When CuFeO(PO4) (Pnma) is calculated with r²SCAN, the density is 4.41 g/cm³, the formation energy with respect to competing phases is -11 meV atom⁻¹ and the atomisation energy per atom is 5.06 eV/atom. When HfZr2C2 (C2/c) is calculated with r²SCAN, the density is 8.26 g/cm³, the formation energy with respect to competing phases is 54 meV atom⁻¹, the atomisation energy per atom is 7.44 eV/atom and the N(EF) is 0.45 per eV per atom. When the (111) surface of MgSO4·H2O (C2/c) is calculated with r2SCAN+rVV10, the surface energy γ is 0.65 J/m2. When RhPt3 (I4/mmm) is calculated with the RPA on formation and cohesion (on r2SCAN's orbitals), the cohesive energy in the random-phase approximation is 5.61 eV/atom and the RPA formation energy is -0.014 eV/atom. When Sc3Fe7B2 (P63/mmc) is calculated with r²SCAN, the density is 5.96 g/cm³, the formation energy with respect to competing phases is 49 meV atom⁻¹, the atomisation energy per atom is 5.02 eV/atom and the N(EF) is 0.37 per eV per atom. When the GeSiTe3 (10-13) surface (P-31m) is calculated with r2SCAN+rVV10, the workfunction is 4.92 eV. When SrLa2Sc2O7 (P42/mnm) is calculated with HSE06, the Young's modulus calculated with HSE06 is 179 GPa, the elastic shear modulus μ at the HSE06 level is 69 GPa and the B is 143.1 GPa. We ran r²SCAN on Nb4CoSi (P4/mcc) and found that its density is 7.97 g/cm³, its formation energy with respect to competing phases is 25 meV atom⁻¹, its atomisation energy per atom is 6.20 eV/atom and its N(EF) is 0.87 per eV per atom. When HgZnSi2P4 (I-4) is calculated with HSE06, the cell volume per atom is 20.1 Å3/atom. We ran r²SCAN on TiSe (Pnma) and found that its E_f is -1.27 eV/atom. In the lab, TiSe (phase not stated) shows a formation enthalpy of -222 kJ/mol (298.15 K, provisional value, uncertainty 42 kJ/mol, phase homogeneity range uncertain, calorimetry). We ran r²SCAN on DyFe5Al7 (Imm2) and found that its density is 5.57 g/cm³, its formation energy with respect to competing phases is -4 meV atom⁻¹ and its N(EF) is 0.38 per eV per atom. When KPN2 (I-42d) is calculated with HSE06, the calculated lowest direct bandgap is 5.27 eV. When the Cs2(N3)Cl (112) surface (P4/mbm) is calculated with r2SCAN+rVV10, the ionization potential is 4.59 eV. When the Gd2CoAl4Sn2 (001) surface (I4/mmm) is calculated with r²SCAN, the workfunction is 3.18 eV. When Cu2MgSiSeS3 (Pmn21) is calculated with r2SCAN+rVV10, the net magnetic moment μ is 0.00 μB per atom. We ran r2SCAN+rVV10 on the antifluorite lithium sulfide (110) surface and found that its surface energy γ is 0.63 J/m2.